DFT results

Compound  Case  Theory  Remark  Electronic energy of the adduct intermediate IM2 with respect to the separated reactants [kJ/mol]
aqueous Si(OSiH₃)₂Cl-OSiH₃ + HF reaction (Si–O cleavage, SiO₂ cluster model)  explicit solvation by 3 further H2O, 1 mol dm⁻³ etchant, by an associative mechanism  ωB97M-V/SMD//B3LYP-D4  this method missed its lab check; a structure keeps a stray imaginary mode  -27.0
reaction Si(OH)₃-OSiH₃ + HF + CH3COOH (aq, Si-O cleavage, SiO₂ cluster model)  1 M pre-complexed etchant, +3 explicit H2O, associative route  ωB97M-V/SMD//B3LYP-D4  this method missed its lab check; a structure keeps a stray imaginary mode  -54.9